Formula  Case  Theory  Remark  Result
clean 2×1-reconstructed Si(001) with two top layers of Ge  reaction Si2H6(g) → SiH3* + SiH3* (dissociative adsorption; the two halves go to neighbouring atoms of two dimers in one row) at whichever two nearby dimer atoms give the lowest path (bare Ge and bare Ge), surface cell area 2.36 nm²  rev-vdW-DF2//r2SCAN+rVV10  not checked against measurements  adsorption energy before reaction (negative if bound) -0.48 eV; reaction energy (from the separated reactants to the product) -1.37 eV; reaction energy (from the separated reactants to the product, at the best site found) -1.60 eV
α-cristobalite SiO2(101) with 4.9 single silanols per nm²  reaction O-SiH(NMe2)2* + H → O-SiH(NMe2)* + HNMe2 (ligand's removal by a hydrogen atom; following O-H* + SiH(NMe2)3 → O-SiH(NMe2)2* + HNMe2; the grafted Si is bonded to one O of the surface), 1.63 nm² cell  rev-vdW-DF2//r2SCAN+rVV10  not checked against measurements  adsorption energy before reaction (negative if bound) -0.13 eV; reaction energy (from the separated reactants to the separated products) 0.09 eV
β-Si$_3$N$_4$(0001) terminated with 6.0 NH$_2$ and 6.0 NH groups per nm²  reaction N-Ta(NMe2)4* + NH3 → N-Ta(NH2)(NMe2)3* + HNMe2 (co-reactant's ligand exchange; following N-H* + Ta(NMe2)5 → N-Ta(NMe2)4* + HNMe2; the grafted Ta is bonded to one NH of the surface), surface cell area 1.50 nm²  rev-vdW-DF2//r2SCAN+rVV10  not checked against measurements  adsorption energy before reaction (negative if bound) -0.28 eV; reaction energy (from the separated reactants to the separated products) -0.09 eV; reaction energy (from the separated reactants to the separated products, at the best site found) -0.19 eV; reaction energy (from the separated reactants to the adsorbed products, before desorption) -0.13 eV; desorption energy of the gaseous product 0.04 eV
Si(100)-(2×1), with one H on each dimer atom  reaction Si-H* + AlMe2(OiPr) → Si-AlMe(OiPr)* + CH4 (ligand exchange on a hydrogen-ended surface), 1.18 nm² cell  ωB97M-V//r2SCAN+rVV10 with a CCSD(T) cluster correction  not checked against measurements  adsorption energy before reaction (negative if bound) -0.61 eV; reaction energy (from the separated reactants to the separated products) -0.85 eV; reaction energy (from the separated reactants to the adsorbed products, before desorption) -1.06 eV; desorption energy of the gaseous product 0.21 eV
H-terminated 4H-SiC(0001) (one H per surface Si atom)  etch step (*C)3SiF + HF(g) → (*C)2SiF2 + *CH (HF breaking the Si-C back bond), 0.98 nm² supercell  rev-vdW-DF2//r2SCAN+rVV10  not checked against measurements; on the hexagonally stacked one of this polytype's two terraces  adsorption energy before reaction (negative if bound) -0.23 eV; reaction energy (from the separated reactants to the product) 0.89 eV
adsorbate-free amorphous HfO$_2$  ligand transfer O* + NbF5 → O-NbF4* + F*, which hands F to a top Hf atom (originally bonded to 5 O), surface unit cell of 1.19 nm²  HSE06-D3(BJ)//r2SCAN+rVV10  not checked against measurements; a ligand has nearly transferred in the adsorbed state; one patch of a glass that a learned potential made  adsorption energy before reaction (negative if bound) -3.52 eV
Ge(100)-(2×1) slab fully H-capped at the dimers, one H per dimer atom  etch step (*Ge)2(*GeH)GeH + H2O(g) → (*Ge)(*GeH)GeH(OH) + *GeH (H2O breaking the Ge-Ge back bond), surface unit cell of 1.28 nm²  r2SCAN+rVV10  not checked against measurements  adsorption energy before reaction (negative if bound) -0.26 eV; reaction energy (from the separated reactants to the product) 0.69 eV
Ru(0001) with a 0.25 ML p(2×2) O overlayer in hcp hollow sites  reaction Ru(EtCp)2 → C14H17Ru* + H* (dissociative adsorption), surface cell area 1.01 nm²  rev-vdW-DF2//r2SCAN+rVV10  not checked against measurements  adsorption energy before reaction (negative if bound) -1.25 eV; reaction energy (from the separated reactants to the product) -0.45 eV; reaction energy (from the separated reactants to the product, at the best site found) -0.55 eV
HfF4(100)  ligand transfer F* + B(CH3)3 → CH3* + BF(CH3)2, which hands CH3 to a top Hf atom (originally bonded to 6 F), 1.52 nm² cell  HSE06-D3(BJ)//r2SCAN+rVV10  not checked against measurements  adsorption energy before reaction (negative if bound) -0.36 eV; reaction energy (from the separated reactants to the separated products) 0.64 eV; reaction energy (from the separated reactants to the adsorbed products, before desorption) -0.06 eV; desorption energy of the gaseous product 0.70 eV
bare wz-ZnO(10$\bar{1}$0)  ligand transfer O* + Hhfac → O-H* + hfac*, which hands hfac to a top Zn atom (originally bonded to 3 O), surface unit cell of 1.34 nm²  rev-vdW-DF2//r2SCAN+rVV10  not checked against measurements  adsorption energy before reaction (negative if bound) -1.00 eV; reaction energy (from the separated reactants to the product) -2.03 eV; reaction energy (from the separated reactants to the product, in the surface's lowest form found) -2.17 eV